Simulation summary

Q: What does PBE0-D3(BJ)/SMD//B3LYP-D4 give for aq. H2O2 oxidation of Ge(SiH3)(OH)2-SiH3 (Ge-Si bond, SiGe cluster model) (3 further explicit waters, etchant at 1 mol/L, a second alternative to the lowest path found, multistep oxidation) (remark: this method missed its lab check; ωB97M-V's barriers for Ge and SiGe are far above those from measured etch rates)?
A: The Gibbs free energy barrier at 25 °C (largest rise from the reactants or any preceding minimum) is 84.3 kJ/mol.

Q: What does harmonic transition-state theory on rev-vdW-DF2 give for acac loss from adsorbed SiI3OC(CH3)(CHC(CH3)(O)), giving acac* + SiI3*, on Ni/Si-terminated NiSi(111) (acac: acetylacetonate) (remark: this method missed its lab check on barriers; only an estimate, as no saddle converged)?
A: The lg(k_rev/s⁻¹) at 300 °C, site-normalised, unit coverages is -2.0 and the log10 of the probability of reaction per surface impingement from the gas at 300 °C is 0.0.

Q: What does PBEsol on HSE06 geometries give for Co on Si's site in diamond cubic Si in Fd-3m (charge -1, spin 1, about Cs symmetry, nucleus: Si with 4 Si at 2.35 to 2.36 Å, 5.93 Å from the atom with the most spin, mean of 4 alike) (remark: the isotropic part lacks core polarization)?
A: The isotropic ²⁹Si hyperfine parameter A_iso is -12.1 MHz and the ²⁹Si anisotropic hyperfine parameter b (with A∥ = a + 2b) is -1.31 MHz.

Task: estimate the optB88-vdW//rev-vdW-DF2 result for Zr(cyclo[CCHCHCHCH])(N(CH3)2)3 adsorbed on Si-terminated ZrSi2(021) (axes c < a < b) (remark: the same calculation in rev-vdW-DF2 missed its lab check; some starts fell apart, so it may be short-lived).
Answer: formation energy referenced to solid Zr and gas-phase CH4, NH3 and H2 6.84 eV